monoclinic Ga₂O₃, vacancy–sulfur defect pair (v(O)–S(O)), 3-fold Ga-coordinated O site (mean distance 1.91 Å) and 4-fold Ga-coordinated O site (mean distance 2.01 Å), total magnetic moment 0 μB for q = +2 and 1 μB for q = +1, metastable configuration for q = +1 by DFT-HSE06 (remark: one charge is never the lowest (negative U); the host also self-traps holes; such values missed their lab check) => emission width at 0 K (hole capture at charge +1) 0.54 eV
undercoordinated In with one dangling bond, two bonds to As and one to O near the interface of Al₂O₃-capped, In-terminated InAs(001), 0.7 Å into the InAs from interface 2, the lower cation-terminated (001) face of InAs against Al2O3, total charge 0, reaction: among the atoms of In• + HF, a step that breaks In-As and F-H and forms In-O, In-H and Al-F by DFT-r2SCAN (remark: one path at one site in one model; a more direct path may be much lower; not checked against measurements) => forward barrier 0.07 eV
gas-phase reaction [IrCl(PF3)2]2 → 2 IrCl(PF3)2 by a collision-limit estimate on PBE0-D3(BJ) (remark: not checked against measurements) => log10 of an upper bound on the high-pressure rate constant in s⁻¹ (200 °C) -4.7, log10 of an upper bound on the high-pressure rate constant in s⁻¹ (300 °C) -0.5, log10 of an upper bound on the high-pressure rate constant in s⁻¹ (400 °C) 2.5
MgO, vacancy–nitrogen defect pair (v(Mg)–N(O)), charge +1, Cs symmetry, atom: the defect's N, with 1 O and 1 Mg as neighbours by DFT-r2SCAN => single-atom (Einstein) wavenumber (stiffest axis, with all other atoms held) 856 cm-1, single-atom (Einstein) wavenumber (middle axis, with all other atoms held) 354 cm-1, single-atom (Einstein) wavenumber (softest axis, with all other atoms held) 296 cm-1